DFT results

Task: estimate the LDA on r2SCAN+rVV10 geometries result for a free-standing rutile (P42/mnm) TiO2(110) slab with 6 cation layers (2×1 lateral cell (38 Å²), no adsorbates, 2 substitutional Al at Ti sites and 1 V_O, dopants in the subsurface cation layer) (remark: the same calculation in r2SCAN+rVV10 missed its lab check).
Answer: segregation energy from the film's middle (negative if favorable) 0.028 eV per Al

Task: estimate the LDA on r2SCAN+rVV10 geometries result for a vacuum-separated ZrO2 (111) slab containing 6 cation planes and constructed from the non-centrosymmetric orthorhombic structure (space group Pca2_1) (polar axis [001], 1×2 slab with 2 OH⁻ added to the positively poled face and 2 H⁺ to the negatively poled face, 2 Zr replaced by Al and 1 O removed per 92 Å² cell, Al in the outermost cation layer of the negatively poled face) (remark: the same calculation in r2SCAN+rVV10 missed its lab check; includes a lasting rearrangement of the host).
Answer: segregation energy from the film's middle (negative if favorable) -1.119 eV per Al

Q: What does PBEsol on r2SCAN+rVV10 geometries give for a free-standing (111) film of 6 cation layers cut from polar orthorhombic (Pca21) HfO2 (polar axis c, 1×2 cell, with 2 × (OH⁻ added on the positive face and H⁺ added on the negative face), doped with 2 Al for Hf and 1 O vacancy per 90 Å² cell, dopants in the outermost cation layer at the polarization's positive face) (remark: the same calculation in r2SCAN+rVV10 missed its lab check; includes a lasting rearrangement of the host)?
A: The segregation energy from the film's middle (negative if favorable) is -1.201 eV per Al.

Task: estimate the LDA on r2SCAN+rVV10 geometries result for an unsupported w-GaN(10-10) film (P6_3mc, 6 cation layers) (2x1 cell, bare film, Al-doped at 1 Ga sites, cell area 33 Å², dopants in the 2nd cation layer) (remark: the same calculation in r2SCAN+rVV10 missed its lab check).
Answer: segregation energy from the film's middle (negative if favorable) 0.000 eV per Al